HSE06 on r²SCAN geometries gives a Zn atom (bonded to 4 O; 3.89 Å from the defect) at an O vacancy with one H 2.2 Å away (charge -1; as H on metal; the missing O was bonded to 2 Ga and 2 Zn; the metals nearest to the vacant site are Ga at 1.4 Å, Ga at 1.6 Å, Zn at 2.1 Å, Zn at 2.6 Å and Zn at 2.7 Å) in amorphous Ga-Zn oxide (Ga:Zn = 1:1) (remark: such values missed their lab check; a learned potential made the glass; metals trap two of the electrons) a quadrupole coupling C_Q of ⁶⁷Zn of 34.9 MHz.
DFT (r2SCAN) gives a Zn atom (bonded to 4 O; 3.18 Å from the defect) at an O vacancy (charge +2; the missing O was bonded to 1 In and 3 Zn; nearest metals Zn at 2.0 Å, Zn at 2.5 Å, In at 2.5 Å, Zn at 2.9 Å and Zn at 3.2 Å) in reduced-density amorphous InGaZnO4 (ρ = 4.75 g cm⁻³) (remark: such values missed their lab check; a learned potential made the glass) a quadrupole coupling C_Q of ⁶⁷Zn of 37.7 MHz and a field-gradient asymmetry η of 0.19.
HSE06 on r²SCAN geometries gives a Zn atom (bonded to 5 O; 3.09 Å from the defect) at an O vacancy with one H 2.1 Å away (charge -1; as H on metal; the missing O was bonded to 3 In and 1 Zn; the metals nearest to the vacant site are Zn at 1.7 Å, In at 1.7 Å, In at 2.1 Å, In at 2.6 Å and Zn at 3.6 Å) in a-InGaZnO (In:Ga:Zn = 2:1:2) (remark: such values missed their lab check; a learned potential made the glass; it may ionize in a larger cell; metals trap two of the electrons, and in HSE06 such forms are almost never as stable as charge +1; the sign means little, as η is near 1) a quadrupole coupling C_Q of ⁶⁷Zn of 19.4 MHz.
r²SCAN with semicore states predicts that a Zn atom (bonded to 4 O at 1.92 to 2.02 Å) in amorphous GaZnO_x (Ga/Zn = 1/5) (sample 7, generated by quenching, no defect introduced) (remark: such values missed their lab check; a learned potential made the glass) has a quadrupole coupling C_Q of ⁶⁷Zn of 27.1 MHz.